DFT results

N2 Na1 Nb1 (No. 122) by r2SCAN meta-GGA -> bulk modulus 71 GPa